Computed values

S substituting for Ir at the Σ5 (310)[001] symmetric tilt grain boundary in CsCl-type IrAl, substituting on the most compressed Ir site, one solute atom per 0.85 nm² by r²SCAN (remark: not checked against measurements) => segregation energy from a substitutional site in bulk IrAl (negative if bound) -0.71 eV